First-principles data

compound; space group; case; method; remark; VBM depth below vacuum [eV]; experiment
HNiOCl; R3m; (010) surface, 4.9 Å film; DFT-PBEsol; -; 5.84; -
BaCaSi; Pnma; (100) surface, 4.2 Å film; DFT-PBEsol; -; 2.34; -
tetragonal Cs₂AuH₅ (cesium gold hydride); #107; (1 0 0)-oriented surface, t_film = 9.3 Å; TASK; -; 2.99; -
CsBr (cesium bromide); -; (101̄0)-oriented film, ≈13 Å thick, Cs → Rb substitution at the outermost Cs sites; HSEsol; -; 5.90; -
rhombohedral CsPbAs (cesium lead arsenide); #160; (0 1 0)-oriented surface, t_film = 6.5 Å; DFT (LDA); -; 3.27; -
Pb2CdSe3; P-3m1; (10-10) surface, 14.6 Å film; DFT-PBEsol; -; 4.83; -
Li2MnTeO6; C2; (100) surface, 9.5 Å film; DFT-r2SCAN; -; 6.80; -
monoclinic Bi₂O₂Se; #15; (1 0 0)-oriented surface, t_film = 16.5 Å; r²SCAN+D4; -; 4.56; Bi2O2Se (I4/mmm): ionisation energy 5.1 eV (n-type, valence band level)
TlOCl; Pmmn; sheet, 3 layers; r²SCAN+rVV10; -; 7.81; -
cubic KNa₂P (potassium sodium phosphide); #225; (1 1 0)-oriented surface, t_film = 5.1 Å; LAK; -; 2.39; -
monoclinic SScSe; #4; (1 0 0)-oriented surface, t_film = 14.7 Å; DFT-PBEsol; doubtful: the cells may differ in a second way, such as a distortion that only some of them made, so their differences needn't come from the stated change; 4.61; -
orthorhombic Ag₂SeSiTe₂; #36; (0 1 0)-oriented surface, t_film = 7.4 Å; DFT-PBEsol; -; 5.12; -
K2MnCl4Br2; I4/mmm; (101) surface, 22.6 Å film; r²SCAN+rVV10; -; 6.74; -
orthorhombic S₂Se₂SnZr; #31; atomically thin sheet, 1L; r²SCAN+D3(BJ); -; 6.55; -
tetragonal BiOS; #139; (1 0 0)-oriented surface, t_film = 7.8 Å; r²SCAN+D3(BJ)-ATM; -; 4.72; -
orthorhombic Mg₂ZnO₃ (magnesium zinc oxide); #36; (1 0 0)-oriented surface, t_film = 4.9 Å; DFT-r2SCAN; -; 5.33; -
Rb2LiCrI6; P-3m1; (10-10) surface, 13.6 Å film; DFT (LDA); -; 5.05; -
trigonal As₂O₆Ra; #162; (101̄1)-oriented surface, t_film = 13.9 Å; BEEF-vdW; -; 6.73; -
alpha-cristobalite O₂Si; -; (0 0 1)-oriented surface, t_film = 7.0 Å; r²SCAN+rVV10; -; 8.38; O2Si (amorphous): ionisation energy 9.4 eV
Sn3GeS4Se4; -; neutral S-on-Se antisite (site 3 of 4) in a sheet, 36-atom cell; DFT-PBEsol; -; 5.96; -
Bi2SSe2; R3m; sheet, 3 layers; DFT (LDA); doubtful; 6.42; -
rhombohedral AsSe₃Tl₃; #160; (112̄0)-oriented surface, t_film = 4.9 Å; HSE06@PBE; -; 4.90; -
Pb3O4; Pbam; (100) surface, 17.0 Å film; DFT-r2SCAN; -; 6.24; -
monoclinic ordered InTe₀.₅Se₀.₅; #8; atomically thin sheet, layer count 2; HISS; doubtful; 5.74; -